DFT results

Au3 In2 Pd4 (C2/m), neutral Vac$_{\mathrm{Pd}}$ defect (next to 6 Au, 3 In and 3 Pd), 36-atom cell, from the pure elements by r²SCAN => formation enthalpy 0.99 eV
Cu1 Nb1 Te2(001) (P2$_{1}$/m), 13.8 Å film by r²SCAN => surface formation energy 0.54 J m-2
Al1 Ca1 Cu1 (Pnma) by r2SCAN+D3(BJ)-ATM => formation energy from the elements -0.29 eV/atom
O1 Sn1, N$_{\mathrm{O}}$ defect in a sheet, 25% N by WC => WF 4.81 eV
Cu3 Sn1(100) (I4/mmm), 7.7 Å film by HSE (remark: doubtful) => electronic density of states near the Fermi level (within about 0.2 eV) 0.345 states/eV per atom
BeHg3Te4 (I-42m), (100) surface, 9.4 Å film by HSE => surface formation energy 0.40 J m-2
Ba1 Bi1 Ca1 (P4/nmm) by vdW-DF2 => electronic density of states near the Fermi level (within about 0.4 eV) 1.186 states/eV per atom
Cu1 La3(100) (Pnma), 3.5 Å film by r²SCAN => WF 2.69 eV
Ge3 Ir2 Ti3 (P$\bar{6}$2m), neutral Vac$_{\mathrm{Ge}}$ defect, 24-atom cell, from the pure elements by MS0 (remark: doubtful: the cell isn't fully relaxed) => formation enthalpy 2.51 eV
Cr2 Ga1 Se8 V2(110) (Imm2), 5.0 Å film by CHGNet 0.3.0 (machine-learned potential) => surface formation energy 0.13 J m-2
RhBi4 (P4/nbm) by r²SCAN => length of lattice vector a 6.678 Å, c-axis lattice parameter 6.153 Å, crystallographic density D$_{x}$ 11.36 g/cm^3, mean nearest-neighbor separation 2.889 Å, smallest interatomic separation 2.889 Å; vs lab value: RhBi4 (phase not stated): density = 11.02 g/cm³ (powder, 293 K, annealed at 250 C, immersion in CCl4)
Ti3N (R-3c) by GGA-PBEsol => bulk modulus K 167 GPa
Al6 Nb1 Pt6 Ti3 (Pmm2) by r2SCAN+D3(BJ) => electronic density of states near the Fermi level (within about 0.4 eV) 0.581 states/eV per atom, ΔH$_{mix}$ relative to Nb$_{2}$Al$_{3}$Pt$_{3}$ (Pmmn) and Ti$_{2}$Al$_{3}$Pt$_{3}$ (Pmmn) -13.78 meV atom⁻¹
C1 Cr1 Na3 O7 Si1 (P2$_{1}$/m) by BEEF-vdW (remark: doubtful) => harmonic mean of the directional hole effective masses 5.195 mₑ
B1 Mn1 (I4$_{1}$/amd), vanadium atom occupying a manganese lattice site, 1 in 16 by r2SCAN+rVV10 => electronic density of states near the Fermi level (within about 0.4 eV) 0.379 states/eV per atom, spin polarization near the Fermi level 10.63 %, total spin magnetic moment of the cell 32.25 Bohr magnetons, maximum site-projected spin moment 2.370 Bohr magnetons
TiV2Sn (P42/mmc), neutral Sn-on-Ti antisite, 32-atom cell, from the pure elements by PET-OMAD-S (machine-learned potential) => formation enthalpy 1.30 eV